{"compound": "NbZrCN", "space_group": "P4/mmm, No. 123", "system": "(001)-plane biaxial strain: +1%, cell clamped out of plane", "method": "LDA (VWN)", "density of states within about 0.2 eV of the Fermi level [states/eV per atom]": 0.369, "mean Fermi velocity [10⁵ m/s]": 7.703}
{"compound": "Sn₂NiCu₅", "space_group": "Pmm2, No. 25", "method": "DFT-r2SCAN", "formation energy [eV per atom]": 0.00}
{"compound": "AlTaO₄ (aluminum tantalate)", "space_group": "P-4m2, No. 115", "method": "DFT-PBE", "lattice constant a [Å]": 3.413, "lattice constant c [Å]": 5.201, "density [g/cm³]": 7.452, "mean distance to the nearest neighbour [Å]": 1.919, "shortest distance from Al to another atom [Å]": 1.920, "experiment": "AlTaO4 (alumotantite, Pbcn): density = 7.47 g/cm³"}
{"compound": "HfBe₁₂", "space_group": "I4/mmm, No. 139", "method": "PET-OMat-S (machine-learned potential)", "remark": "without LO-TO splitting", "highest zone-center phonon [cm⁻¹]": 801}